DFT results

With RPBE ΔSCF on r2SCAN+rVV10 geometries, we obtain for a surface Ru atom (bonded to 6 Al and 4 Ru, and to N and Hf of the adsorbate; 0.2 Å above the adsorbate-free surface's top heavy atom) beside intact adsorbed HfCp(NMe2)3 on bare RuAl(110) (coverage 1.00 per nm²) (remark: its lab check passed, but had no case like this; partly dissociated, with a bond stretched by over 18%; its calibration, in a metal, may not carry over; at best metastable, as a reacted form is lower) a core-level Ru 3d5/2 binding energy (from the Fermi level, calibrated to one measured line) of 278.98 eV.

Calculations on a surface Ru atom (bonded to H and 12 Ru; 2.1 Å below the adsorbate-free surface's top heavy atom; one of 3 alike) beside reacted SiI4 (split into I3Si (on Ru) and I (on Ru)) on H/Ru(0001) (1 ML, fcc hollow) (0.99 nm⁻² coverage) with PBEsol ΔSCF on r2SCAN+rVV10 geometries (remark: its lab check passed, but had no case like this; other products may be lower) yield a core-level Ru 3d5/2 binding energy (from the Fermi level, calibrated to one measured line) of 280.05 eV and a core-level Ru 3d5/2 binding-energy shift (relative to the substrate's own line) of 0.05 eV.